Computed values

pentavanadium octasulfide in No. 12, +1.5% biaxial strain in the (100) plane
functional: HSE06 hybrid DFT
net magnetization: 0.7 μB per atom

Co$_{5}$Ir in No. 12
functional: DFT-LDA
net magnetization: 1.2 μB per atom

CoPt2Ni8 in C2/m, +1% biaxial strain in the (010) plane
functional: DFT-LDA
net magnetization: 0.6 μB per atom

NiPdF$_{6}$ in No. 148, spins parallel
functional: HSE06 hybrid DFT
net magnetization: 0.2 μB per atom
expt.: NiPdF6 (LiSbF6 type, R-3): saturation moment per atom 0.177 μB (4.2 K, magnetization vs 1/H)

In$_{3}$ZnCo$_{8}$Mn$_{4}$ in No. 221, +1% biaxial strain in the (110) plane, other dimensions held
functional: HSE06 hybrid DFT
net magnetization: 1.8 μB per atom

PtPd3Ni4 in I4/mmm, +3% biaxial strain in the (001) plane
functional: GGA-PBEsol
net magnetization: 0.5 μB per atom

NdAuIn3 in I4mm, on the lattice of NdCuIn3
functional: mBEEF
net magnetization: 0.7 μB per atom

Ti$_{2}$VTaSe$_{8}$ in No. 2, on the lattice of TaVSn2Se8
functional: r2SCAN+rVV10
net magnetization: 0.2 μB per atom

ZnAuNi$_{2}$ in No. 123
functional: LDA (VWN)
net magnetization: 0.0 μB per atom

Mn2FeNi9 in P-3m1
functional: DFT-LDA
net magnetization: 1.2 μB per atom

Al$_{4}$Ir$_{2}$Mn in No. 166
functional: GGA-PBEsol
net magnetization: 0.4 μB per atom

Cu$_{3}$Ti$_{2}$ in No. 139
functional: GGA-PBEsol
net magnetization: 0.2 μB per atom

VScNO in No. 123
functional: r2SCAN+SOC
net magnetization: 0.0 μB per atom

PdCo$_{2}$Fe$_{4}$Mn in No. 131
functional: r2SCAN meta-GGA
net magnetization: 2.4 μB per atom

VTiHfSe$_{6}$ in No. 8, -1.5% uniaxial strain along [010]
functional: BEEF-vdW
net magnetization: 0.1 μB per atom

Mg2CoCuN2 in Pmmm
functional: HSE06 hybrid DFT
net magnetization: 0.0 μB per atom